La3Hf5Be12 (R-3m), (0001) surface; r²SCAN; surface energy 0.56 J/m²
PtAg2 (P-3m1); r²SCAN; formation energy -0.06 eV per atom
(010) LiInF4 surface (Pbcn); r2SCAN+rVV10; semilocal ionisation energy 9.48 eV; semilocal electron affinity 4.30 eV
LaIn3 (Pm-3m), (110) surface; r²SCAN; surface energy 0.86 J/m²
mixed H/I-terminated Si(111) (H:I = 2:1); PBEsol; grafting energy -0.265 eV per site
SnMe3(OCH2CF3), 250 °C; B3LYP-D3(BJ); reaction energy on oxide -0.27 eV
(001) CsRu2As2 surface (I4/mmm); r2SCAN+rVV10; surface energy 0.49 J/m²
(001) Pt5Au surface (P4/mmm); PET-MAD; energy of H2's fragments side by side by a learned potential, which relaxed the structures -1.21 eV
LaCuC (P42/mmc), compare: mixture; RPBE against the same mixture; energy in RPBE above the mixture of its competing phases 165 meV per atom
SmCu2Si2 (I4/mmm); r²SCAN; volume 16.0 Å³ per atom
SrHCl (strontium hydride chloride) (P4/nmm); r2SCAN+U ΔSCF, scaled to measurement; estimated energy of Eu²⁺'s lowest 4f-5d absorption 3.04 eV
KB3Cl3 (R-3); r²SCAN; hole self-trapping energy 1.04 eV; depth of the self-trapped hole's level 1.90 eV
TaVO5 (Pnma); r²SCAN; density 4.50 g/cm³; energy above competing phases -39 meV/atom; cohesive energy 6.67 eV/atom
Mo5Sn (Cmcm), no spin; r²SCAN; theoretical band gap 0.00 eV
Ga2In2As3Sb/InAs heterostructure with a cation-first interface and −1.2% strain in InAs; PBEsol; size of the barrier's strain 0.501 %
MnIBr (P2/m); r2SCAN+rVV10; density 4.80 g/cm³; energy above competing phases 9 meV/atom; cohesive energy 3.14 eV/atom
Sr3YRhO6 (R-3c); r²SCAN; density 5.85 g/cm³; energy above competing phases -56 meV/atom; cohesive energy 5.73 eV/atom
Sn–V_O pair (threefold O site) in HfO2 at Δμ(O) = −2 eV; r2SCAN (Freysoldt); depth of the first electron 2.06 eV; optical depth of the first electron 3.59 eV; correlation energy U -0.531 eV; binding energy 0.379 eV
rammelsbergite (nickel diarsenide) (Pnnm), (101) surface, without spin polarization; r2SCAN+rVV10; work function 5.13 eV
ScPO4 (scandium(III) phosphate) (Cmcm), (110) surface, same orientation, cut at a different position; r²SCAN; surface energy 1.73 J/m²
VCu2Ga5 (I4/mmm); r²SCAN; magnetic moment 0.00 μB per atom
RbZr4N5 (R-3m); r2SCAN+rVV10; volume 13.6 Å³ per atom
RbNaAg2H4 (I-4); r²SCAN; magnetic moment 0.00 μB per atom
Rb6B16N16Te3 (P312); HSE06; theoretical band gap 2.40 eV